{"compound": "vanadium germanide V5Ge3", "space_group": "I4/mcm", "system": "(001) slab", "method": "r2SCAN", "work function [eV]": 4.01}
{"compound": "Ni5SiS2 (001) surface", "space_group": "I4/mmm", "method": "r2SCAN", "work function [eV]": 5.30}
{"compound": "Sc3SbSe2 (131) surface", "space_group": "C2/c", "method": "r2SCAN", "work function [eV]": 3.38}
{"compound": "ytterbium silicide Yb5Si3", "space_group": "I4/mcm", "system": "(100) slab", "method": "r2SCAN", "work function [eV]": 2.79}
{"compound": "zirconium aluminum carbide Zr5Al3C", "space_group": "P6_3/mcm", "system": "(11-20) slab", "method": "r2SCAN", "work function [eV]": 4.42}
{"compound": "Ta-Mo compound Ta2Mo", "space_group": "I4/mmm", "system": "(001) slab", "method": "r2SCAN", "work function [eV]": 3.93}
{"compound": "hafnium silicide Hf3Si", "space_group": "P4_2/n", "system": "(201) slab", "method": "r²SCAN+rVV10", "work function [eV]": 3.74}
{"compound": "Sr-Pt compound Sr2Pt3", "space_group": "Cmce", "system": "(131) slab", "method": "r2SCAN", "work function [eV]": 3.08}
{"compound": "V-Co-Al compound VCoAl", "space_group": "Cmcm", "system": "(131) slab, no spin", "method": "PBEsol", "work function [eV]": 4.79}
{"compound": "Fe-Ga-Al compound Fe6Ga2Al", "space_group": "P-3m1", "system": "(10-10) slab", "method": "r2SCAN", "work function [eV]": 4.50}
{"compound": "C40 TaSi2", "space_group": "P6422", "system": "(10-11) surface", "method": "r2SCAN", "work function [eV]": 4.66, "observed": "TaSi2 (P6222): work function = 4.71 eV (298 K)"}
{"compound": "Sr-Bi compound Sr5Bi3", "space_group": "P6_3/mcm", "system": "(11-22) slab", "method": "PBEsol", "work function [eV]": 2.86}
{"compound": "hafnium tin nitride Hf3SnN", "space_group": "Cmcm", "system": "(130) slab", "method": "r2SCAN", "work function [eV]": 3.97}
{"compound": "La-Cu-Sn compound La3Cu4Sn4", "space_group": "Immm", "system": "(010) slab", "method": "r2SCAN", "work function [eV]": 4.05}
{"compound": "yttrium hafnium nitride YHf2N3", "space_group": "P-3m1", "system": "(10-11) slab", "method": "PBEsol", "work function [eV]": 2.42}
{"compound": "Ti2TcCo", "space_group": "Fm-3m", "system": "(221) surface", "method": "r2SCAN", "work function [eV]": 3.95}